{"compound": "Mg2La12InPb", "space_group": "P1", "method": "DFT (PBE)", "mean nearest-neighbour (NN) distance of lead for a coordination number of 12 [Å]": 3.581}
{"compound": "LuH2", "system": "film with its surfaces parallel to the (111) planes, ca. 14 Å thick, outermost hydrogen exchanged for bromine", "method": "r2SCAN+D3(BJ)", "near-Fermi-level density of states (DOS, window half-width ≈ 0.2 eV) [states/eV per atom]": 0.134}
{"compound": "Al3Cu2", "system": "film with its surfaces parallel to the (010) planes, thickness ≈ 9 Å, indexed as {331} in the underlying cubic cell, Mg substituted for the outermost Al", "method": "DFT (PBEsol)", "vacuum work function [eV]": 3.69}
{"compound": "TiGe3As4O2", "space_group": "P1", "method": "MACE-MPA-0 (machine-learned potential)", "Voigt–Reuss–Hill shear modulus [GPa]": 14.83, "Hill-averaged Young's modulus [GPa]": 36.54, "max. Γ phonon freq. (computed cell) [1/cm]": 680.6, "polycrystalline Poisson's ratio ν (Hill average)": 0.232, "longitudinal sound speed in the polycrystalline material [km s⁻¹]": 3.171, "polycrystalline shear wave velocity [km s⁻¹]": 1.873}
{"compound": "ordered In0.5Al0.5N(110) surface", "space_group": "I-42d", "system": "8.4 Å thick layer", "method": "DFT (PBEsol)", "E_vac − E_VBM [eV]": 5.30}
{"compound": "ordered WS1.5Se0.5", "space_group": "Pmn2_1", "system": "two-dimensional (2D) nanosheet, 1-layer-thick film", "method": "DFT-LDA", "directionally averaged hole effective mass (harmonic mean) [mₑ]": 0.449}
{"compound": "Ti3Se2O4", "space_group": "C2", "system": "neutral O vacancy (site 2 of 3), 27-atom cell", "method": "HSEsol", "theoretical HOMO-LUMO energy gap ΔEHL [eV]": 1.783}
{"compound": "Sn3Si5Ge4", "space_group": "P31m", "method": "GFN1-xTB (tight binding)", "incompressibility [GPa]": 67}
{"compound": "NiCoSi4(001) surface", "space_group": "C2/m", "system": "12.9 Å thick layer", "method": "DFT (PBE)", "remark": "doubtful: it includes the strain energy of another functional's geometry", "E_surf [J m⁻²]": 1.73}
{"compound": "InSbSe3", "space_group": "R3m", "method": "PBE+D3(BJ)", "effective mass of electrons [mₑ]": 0.20}
{"compound": "AlGa2As3(11-20) surface", "space_group": "P3m1", "system": "8.1 Å thick layer", "method": "DFT (r2SCAN)", "electron affinity (EA) [eV]": 3.98}
{"compound": "BiSbI6", "space_group": "R3", "method": "GLLB-SC", "theoretical minimum vertical band gap [eV]": 3.369}